First-principles data

With r2SCAN+rVV10, we obtain for triclinic Ag2Cl8KRh in P-1 a nearest-neighbour bond length d(Rh–Cl) of 2.32 Å, a nearest-neighbour bond length d(Ag–Cl) of 2.46 Å and a nearest-neighbour bond length d(K–Cl) of 3.09 Å.
Calculations on Ge3SiTe4 in Pmn21 with r2SCAN+rVV10 yield a nearest-neighbour bond length d(Si–Te) of 2.69 Å and a nearest-neighbour bond length d(Ge–Te) of 2.76 Å.
With r²SCAN, we obtain for orthorhombic HfInTi4 in Cmmm a ħω_p (intraband, unscreened) of 2.30 eV, a lowest unscreened intraband plasma energy over electric-field directions of 1.75 eV, a first (lowest) plasmon energy of 16.33 eV, a localised surface plasmon Q factor (−ε_1/ε_2) for 633 nm light of 0.02, an α_s (opaque sample) of 41 % and a visible light transmittance of a 10 nm film of 20 %.
With r²SCAN, we obtain for orthorhombic Au2InSr6 in Immm a plasma frequency of 1.70 eV, a root mean square (RMS) electron velocity on the Fermi surface of 2.46 ×10⁵ m/s, a ρ_0λ product of 47.0 ×10⁻¹⁶ Ω m², an ω_p,min of 1.32 eV, a largest principal plasma frequency of 2.11 eV and a product of bulk resistivity and mean free path (ρ_0λ) along the optimal axis of 35.1 ×10⁻¹⁶ Ω m².